Computed values

crystal, case, method, remark, result
amorphous phase of In-Ga-Zn-O with 1:1:4 cation stoichiometry, "Zn atom (bonded to 4 O; 3.71 Å from the defect) at an O vacancy holding one H (charge +1; as H on metal; the missing O was bonded to 4 Zn; nearest metals Zn at 2.1 Å, Zn at 2.3 Å, Zn at 2.4 Å, Zn at 2.6 Å and Zn at 3.3 Å)", HSE06 on r²SCAN geometries, such values missed their lab check; a learned potential made the glass; includes a lasting rearrangement of the glass, quadrupole coupling C_Q of ⁶⁷Zn 16.5 MHz
InGaZnO4 in the amorphous phase, "Zn atom (bonded to 3 O; to 4 O without the defect; 1.96 Å from the defect) at an O vacancy (charge 0; the missing O was bonded to 1 In and 3 Zn; nearest metals In at 1.5 Å, Zn at 2.0 Å, Zn at 2.1 Å, Zn at 2.2 Å and Ga at 3.9 Å)", DFT (r2SCAN), such values missed their lab check; a learned potential made the glass, quadrupole coupling C_Q of ⁶⁷Zn 18.1 MHz; field-gradient asymmetry η 0.33